First-principles data

r2SCAN on r2SCAN+rVV10 geometries run on a-Al2O3 (7.2 F/nm²), surface Al atom (bonded to F and 4 O, and to O of the adsorbate; 1.8 Å below the adsorbate-free surface's top heavy atom) beside intact adsorbed MeOH, surface concentration Γ = 0.90 nm⁻² (remark: one small patch, and a learned potential made the glass; the surface is metastable, as it has a lower form) finished: ground-state partial charge on Al from Bader analysis = 2.53 e, Al Bader charge (core-hole state, incl. hole charge) = 2.99 e